Simulation summary

formula & symmetry & system & functional & energy of formation [eV] \\
\hline
Ge$_4$Si & C2/m & V$_{\mathrm{Ge}}^{0}$ center (site 1 of 4), supercell of 30 atoms, under germanium-rich conditions & PET-OMat-S (machine-learned potential) & 2.72 \\